Ga<sub>2</sub>Al<sub>3</sub>O<sub>8</sub> (space group C2/m), -0.5% uniaxial strain along [100]
functional: DFT (r2SCAN)
density of states within about 0.4 eV of the Fermi level: 0.381 states/eV per atom
energy relative to the unstrained cell: 0.177 meV/atom
uniaxial stress, positive in tension: -1.049 GPa

VMoNi<sub>4</sub> (space group Pmmn)
functional: DFT (LDA)
density of states within about 0.4 eV of the Fermi level: 0.745 states/eV per atom

Zn<sub>4</sub>SiGe<sub>3</sub>As<sub>8</sub> (space group C2)
functional: DFT (r2SCAN)
density of states within about 0.4 eV of the Fermi level: 0.085 states/eV per atom

WNb<sub>3</sub>Se<sub>8</sub> (space group P-6m2)
functional: LAK
density of states within about 0.4 eV of the Fermi level: 0.553 states/eV per atom

C14 TaCo<sub>2</sub> (space group P6<sub>3</sub>/mmc), +1.2% biaxial strain in the (10-10) plane
functional: DFT (PBEsol)
density of states within about 0.4 eV of the Fermi level: 1.449 states/eV per atom
energy relative to the unstrained cell: 5.085 meV/atom
mean in-plane stress, positive in tension: 5.657 GPa

InFeIr<sub>2</sub> (space group Fm-3m)
functional: DFT (r2SCAN)
density of states within about 0.4 eV of the Fermi level: 0.673 states/eV per atom
spin polarisation near the Fermi level: -52.09 %
largest spin moment on one atom: 3.388 μB

Co4RhVS8 (space group R3m)
functional: DFT (r2SCAN)
density of states within about 0.4 eV of the Fermi level: 0.615 states/eV per atom

HfPd<sub>6</sub>Al (space group Cmmm), P4/mmm order
functional: r2SCAN+SOC
density of states within about 0.4 eV of the Fermi level: 0.418 states/eV per atom

Ir<sub>2</sub>CoRuSi<sub>2</sub> (space group P3m1)
functional: hybrid DFT (HSE06)
density of states within about 0.4 eV of the Fermi level: 0.401 states/eV per atom

C<sub>14</sub>H<sub>12</sub>N<sub>2</sub>Se<sub>4</sub> (space group P-1)
functional: DFT (LDA)
density of states within about 0.4 eV of the Fermi level: 0.107 states/eV per atom

Pd6AlSb (space group Cmmm)
functional: N12
density of states within about 0.4 eV of the Fermi level: 0.472 states/eV per atom

Nb<sub>3</sub>PbO<sub>6</sub> (space group P6<sub>3</sub>22)
functional: DFT (PBEsol)
density of states within about 0.4 eV of the Fermi level: 0.412 states/eV per atom

Si<sub>4</sub>CSn<sub>2</sub>Ge (space group P1), Cm order with 67% unlike pairs
functional: hybrid DFT (HSE06)
density of states within about 0.4 eV of the Fermi level: 0.138 states/eV per atom

FeNb<sub>2</sub>S<sub>6</sub> (space group Cm), Cm order with 56% unlike pairs
functional: rVV10
density of states within about 0.4 eV of the Fermi level: 0.278 states/eV per atom
spin polarisation near the Fermi level: -6.05 %
largest spin moment on one atom: 0.708 μB
energy relative to the Cm order with 67% unlike pairs: 31.23 meV/atom

Sr<sub>3</sub>Zn<sub>6</sub>Ga<sub>3</sub>PbGe<sub>2</sub> (space group Fmm2)
functional: vdW-DF3-opt1
density of states within about 0.4 eV of the Fermi level: 0.271 states/eV per atom

Sc<sub>3</sub>IrZn<sub>2</sub> (space group I4/mmm), I4/mmm order with 56% unlike pairs
functional: DFT (LDA)
density of states within about 0.4 eV of the Fermi level: 0.620 states/eV per atom

CoPtAl<sub>2</sub> (space group P2<sub>1</sub>)
functional: DFT (r2SCAN)
density of states within about 0.4 eV of the Fermi level: 0.289 states/eV per atom
spin polarisation near the Fermi level: -20.63 %
largest spin moment on one atom: 1.177 μB

Ti<sub>7</sub>W<sub>5</sub> (space group Cmmm), -3% biaxial strain in the (001) plane
functional: DFT (r2SCAN)
density of states within about 0.4 eV of the Fermi level: 1.295 states/eV per atom
energy relative to the unstrained cell: 26.89 meV/atom
mean in-plane stress, positive in tension: -8.520 GPa

Ru<sub>4</sub>IrCu<sub>3</sub>Al<sub>8</sub> (space group Amm2)
functional: DFT (r2SCAN)
density of states within about 0.4 eV of the Fermi level: 0.330 states/eV per atom

BaSb4O6 (space group P4/mmm), on the lattice of BaV4O6
functional: DFT (LDA)
density of states within about 0.4 eV of the Fermi level: 0.149 states/eV per atom

HfScZn<sub>4</sub> (space group P6<sub>3</sub>mc)
functional: rev-vdW-DF2
density of states within about 0.4 eV of the Fermi level: 0.894 states/eV per atom

Ba<sub>2</sub>CaRu<sub>3</sub>O<sub>9</sub> (space group R-3m)
functional: DFT (r2SCAN)
density of states within about 0.4 eV of the Fermi level: 0.584 states/eV per atom

MgFeCl<sub>6</sub> (space group R-3), spins alternating (10-11) planes
functional: SOGGA
density of states within about 0.4 eV of the Fermi level: 0.503 states/eV per atom
largest spin moment on one atom: 1.661 μB

La<sub>3</sub>Hg<sub>3</sub>Sb<sub>4</sub> (space group I-43d)
functional: DFT (PBEsol)
density of states within about 0.4 eV of the Fermi level: 0.550 states/eV per atom

Mo3NbSe8 (space group P-6m2)
functional: GFN1-xTB (tight binding)
remark: doubtful: it relaxed to a cell whose proportions differ from the given one's by over 8%
density of states within about 0.4 eV of the Fermi level: 0.339 states/eV per atom

Ag<sub>2</sub>Cu<sub>2</sub>O<sub>3</sub> (space group I4<sub>1</sub>/amd), at 9 GPa
functional: PBEsol+SOC
remark: doubtful
density of states within about 0.4 eV of the Fermi level: 0.430 states/eV per atom
largest spin moment on one atom: 0.112 μB

MnRh<sub>2</sub>WO<sub>8</sub> (space group Cmmm), -3.6% biaxial strain in the (100) plane, other dimensions held
functional: DFT (PBEsol)
density of states within about 0.4 eV of the Fermi level: 0.408 states/eV per atom
spin polarisation near the Fermi level: 9.52 %
largest spin moment on one atom: 1.994 μB

Mo<sub>4</sub>Al<sub>2</sub>CN (space group P-31m)
functional: v2-sregTM
density of states within about 0.4 eV of the Fermi level: 0.740 states/eV per atom

Ti<sub>4</sub>Pd<sub>4</sub>Cu<sub>4</sub>Ga<sub>2</sub>AlIn (space group I-42m)
functional: DFT (r2SCAN)
density of states within about 0.4 eV of the Fermi level: 0.457 states/eV per atom

Ag<sub>2</sub>C<sub>3</sub>S<sub>3</sub> (space group P-1), on the lattice of Cu2C3S3
functional: WC
density of states within about 0.4 eV of the Fermi level: 0.198 states/eV per atom

Ga<sub>3</sub>PAs<sub>2</sub> (space group C2/m), C2/m order with 50% unlike pairs
functional: HISS
density of states within about 0.4 eV of the Fermi level: 0.361 states/eV per atom

Nb<sub>4</sub>Co<sub>3</sub>Ni<sub>3</sub>Cu<sub>2</sub> (space group Pm), on the lattice of Nb4Co3Ni3Al2
functional: DFT (r2SCAN)
density of states within about 0.4 eV of the Fermi level: 1.204 states/eV per atom